First-principles data

When Zn_As (q = 0) (4-fold site) in As3RbZn4 (space group P4/mmm) (32 atoms per supercell, pure elements as reference) is calculated with SevenNet-l3i5 (machine-learned potential), the ΔEf is 1.32 eV.
When Fe_Cu (site 3 of 3) in Cu5Pt (space group P-3m1) (20% Fe doping) is calculated with r2SCAN, the near-Fermi-level density of states (DOS, window half-width ≈ 0.4 eV) is 0.756 states/eV per atom.
We ran PBEsol on the (010) face of BaO2Sn (space group P21/c) (5.5 Å thick film) and found that its EA is 0.96 eV.
When O2Zr (space group Ccce) (with +2% equibiaxial strain applied parallel to (110)) is calculated with PBEsol, the lattice parameter a is 5.010 Å, the lattice parameter b is 5.174 Å and the lattice constant c is 5.280 Å.